Computed values

[GLLB-SC] hexagonal MoSeTe (space group No. 186): average electron effective mass = 0.53 m_0
[r²SCAN] orthorhombic Hf8Zr4Al3Ga (space group No. 42): atomic volume = 21 A^3/atom